## amorphous HfO2 with 6.7 OH per nm², reaction O-H* + ZrCp(NMe2)3 → O-Zr(C5H5)(NMe2)2* + HNMe2 (ZrCp(NMe2)3 = (cyclopentadienyl)tris(dimethylamido)zirconium) at a full inhibitor layer of butanethiol (bound by BuSH + OH* → C4H9S* + H2O; 3.3 per nm²), less one molecule per cell,, 1.19 nm² cell, gas at 10 Pa
transition-state theory on HSE06-D3(BJ)//r2SCAN+rVV10 results
remark: not checked against measurements; an unconfirmed saddle; one patch of a glass that a learned potential made; the separated products may be too high; with estimated vibrations
log10(net TOF / s⁻¹) at 150 °C, without competing reactions: 2.4
log10(net TOF / s⁻¹) at 250 °C, without competing reactions: 1.0
log10(net TOF / s⁻¹) at 350 °C, without competing reactions: 0.1

## bare Ru(0001), reaction RuO4 → RuO4* (between the inhibitors) at a full inhibitor layer of butanoic acid (bound by nPrCOOH → C4H7O2* + ½ H2; 6.3 per nm²), less one molecule per cell,, 1.57 nm² cell, gas at 10 Pa
transition-state theory on rev-vdW-DF2//r2SCAN+rVV10 results
remark: not checked against measurements; from a constrained structure, not a true saddle; its electronic state is in doubt; the adsorbed precursor is ionized, so this holds only at about one per cell; the inhibitors move aside, over an unknown barrier; the top may be a constrained point on the way into the layer; with estimated vibrations
log10(net TOF / s⁻¹) at 150 °C, without competing reactions: -1.1
log10(net TOF / s⁻¹) at 250 °C, without competing reactions: -0.8
log10(net TOF / s⁻¹) at 350 °C, without competing reactions: -0.6